| compound | symmetry | case | theory | IP [eV] |
|---|---|---|---|---|
| CdSe | - | (10-10) film, about 11 Å thick | hybrid DFT (HSE06) | 6.2 |
| GeSi5 | Imm2 | (100) slab, 5.8 Å film with H-terminated surfaces | DFT-PBEsol | 4.8 |